{"compound": "Fr4PoSe", "space_group": "P4/mmm", "method": "r2SCAN shifted to the HSE06 gap + SOC", "no(589 nm)": 2.31, "refractive index along the c axis at 589 nm": 2.37}